First-principles data

Crystal & Space group & System & Functional & Result \\
\hline
Sb2Se2S & R-3m & point defect Br_{Se} & the study of a defect (r2SCAN+rVV10, against HSE06's band edges) & defect formation energy for a midgap Fermi level, minimized over the allowed atomic chemical potentials 0.33 eV \\
Li4CaP2 & R-3m & - & r2SCAN & atomic volume 16.6 Å³/atom \\